Computed values

## rearranged form of amorphous SiO2 with F, one impact of a neutral 15 eV Ar atom, incident along the normal, aimed at a point 0.1 Å from the highest Si atom, on a line that passes 0.89 Å from F 0.8 Å above the top and 0.10 Å from Si 0.4 Å below the top, slab at 0 K, depths below the host's highest atom, negative above it
r2SCAN molecular dynamics results
remark: the total energy wasn't well conserved; one trajectory, not a mean; a learned potential made the glass
kinetic energy of the slab (at 89.9 fs): 4.58 eV
kinetic energy of the slab (at 110.9 fs): 4.87 eV
kinetic energy of the slab (at 151.5 fs): 5.15 eV
kinetic energy of the slab (at 274.3 fs): 5.23 eV

## Si<sub>2</sub>Cl<sub>6</sub>(a) → SiCl<sub>2</sub>SiCl<sub>3</sub>(a) + Cl(a) on the Si-terminated (111) face of TiSi<sub>2</sub>, Strukturbericht C54
harmonic transition-state theory on RPBE//rev-vdW-DF2 results
remark: the reactant is unbound in this method, so this means little
log10 of the forward rate constant in s⁻¹ (200 °C): 3.1
log10 of the forward rate constant in s⁻¹ (300 °C): 4.7
log10 of the forward rate constant in s⁻¹ (400 °C): 5.9

## the aqueous conversion of [In(C2O4)(OH)(H2O)3] (octahedral, singlet, ligand bound by 2 carboxyl O) to [In(C2O4)(OH)(H2O)4] (capped trigonal prismatic, singlet, ligand bound by 2 carboxyl O), balanced by liquid water; ligand, in any protonation state: oxalate
ωB97M-V/SMD//B3LYP-D4 with 12 explicit outer waters and a learned potential's vibrations results
remark: not checked against measurements; unsure by about 10 kJ/mol; a structure keeps a stray imaginary mode
standard Gibbs energy change at 25 °C: 14.0 kJ/mol

## Al(CH3)2Cl* → Al(CH3)Cl* + CH3* on Al-terminated θ-CuAl2(001) with 21.9 preadsorbed Cu atoms per nm², slab area 1.46 × 10⁻¹⁴ cm² per cell
harmonic transition-state theory on optB88-vdW//rev-vdW-DF2 results
remark: the same calculation in rev-vdW-DF2 missed its lab check on clean surfaces' barriers; the layer has a lower arrangement that the search missed; the barrier may be too high, as the path starts above the reactants' lowest state; the surface itself rearranges; counts from the reactant's rearranged layer; the top may be too high, as its layer is in a higher form than the reactant's; the layer is metastable; may be too fast, as any rise to the separated fragments isn't counted
log10 of the reaction probability per collision from the gas (300 °C): 0.0

## H interstitial defect near the SiO2–GaN(1-100) interface, 5.7 Å into the GaN from interface 1, bonded to 1 Ga + 1 N at charge +1, bonded to 3 Ga at charge -1
r²SCAN results
remark: one site in one model; the same calculation in HSE06 missed its lab check
transition level above valence band of GaN (+1/-1): 2.17 eV

## gaseous SnCl3(acac)⁻, doublet, anion of: (acetylacetonato)trichlorotin
ωB97X-D3(BJ) results
zero-point energy: 3.150 eV

## short-circuited MoN(0001)/ZrO2(111)/MoN(0001) capacitor with a polar Pca2_1 film and Mo-terminated electrodes, t = 6 cation planes, MoN (NiAs type) strained to film, abrupt, single-domain, P relative to Fm-3m fluorite, planes numbered along +P
r2SCAN+rVV10 results
remark: not checked against measurements; the film became distorted at an interface
density of states at the Fermi level in cation plane 1: 0.046 per eV per cation
density of states at the Fermi level in cation plane 2: 0.0026 per eV per cation
density of states at the Fermi level in cation plane 3: 0.00018 per eV per cation
density of states at the Fermi level in cation plane 4: 0.00043 per eV per cation
density of states at the Fermi level in cation plane 5: 0.0096 per eV per cation
density of states at the Fermi level in cation plane 6: 0.16 per eV per cation

## wurtzite GaN with 16.7% Ca and 8.33% Nb on the cation sublattice, cell and ions relaxed to zero stress, single Ga36Ca8Nb4N48 SQS cell
LDA results
remark: not checked against measurements
static permittivity perpendicular to c (at fixed strain): 11.67
static permittivity along c (at fixed strain): 13.18

## one Cr atom on free-standing pristine graphene sheet under 4% biaxial tension
r2SCAN+rVV10 results
remark: not checked against measurements; assumes that the spin changes freely
barrier to pass through the sheet from where it lands: 6.15 eV

## titanium nitride (TiN) (Fm-3m, No. 225), free-standing 0.64 nm thick (100) film, number of atomic layers N = 3
PBEsol on rescaled r2SCAN geometries results
remark: this method missed its lab check on elements' work functions
work function: 2.95 eV

## Pca2₁ Hf0.5Zr0.5O2 with 3.12% Mg on cation sites, compensated by vacancies on 1.56% of O sites, film orientation (111), biaxial strain 0%, alloy model: one Zr16Hf15MgO63 SQS, domain state: single, tensor axes: 1 = long axis, 3 = P direction from the fluorite reference
r²SCAN results
remark: not checked against measurements
piezoelectric constant d33,f of a clamped film (along its normal): -2.18 pm/V

## Al(CH3)2 adsorbed on Al/Ni-terminated NiAl(110) precovered with 12.8 Al per nm², 0.94 nm² cell
r2SCAN+rVV10//rev-vdW-DF2 results
remark: the same calculation in rev-vdW-DF2 missed its lab check on clean surfaces; an adsorbed state may be short-lived
formation energy (against Al(s), CH4(g) and H2(g)): 0.83 eV
change in adsorption energy from the clean surface (positive if weaker): 0.66 eV